hexagonal ordered GaSe₀.₅S₀.₅ (space group No. 186), 2D form, 1 layer by PET-OMat-S+D3(BJ) (machine-learned potential) → energy of cleavage 0.30 J/m^2
β-InSe, 2D form, 2 layers by PBE+D3(BJ) → energy of cleavage 0.30 J/m^2
3R graphite (C), 2D form, 3 layers by PET-OMAD-S (machine-learned potential) (remark: doubtful: it includes the strain energy of another functional's geometry) → energy of cleavage -0.04 J/m^2
monoclinic TiS₃ (space group No. 11), 2D form, 2 layers by PET-OMAD-S+D3(BJ) (machine-learned potential) → energy of cleavage 0.70 J/m^2
Ga2TeS (space group R3m), sheet, 4 layers by PET-OMat-S+D3(BJ) (machine-learned potential) → energy of cleavage 0.31 J/m^2
hexagonal TaSSe (space group No. 186), 2D form, 2 layers by PBE+D3(BJ) → energy of cleavage 0.56 J/m^2
rhombohedral PbGeCTe (space group No. 160), 2D form, 1 layer by rev-vdW-DF2 → energy of cleavage 0.52 J/m^2
alpha-PbO, 2D form, 1 layer by rev-vdW-DF2 → energy of cleavage 0.28 J/m^2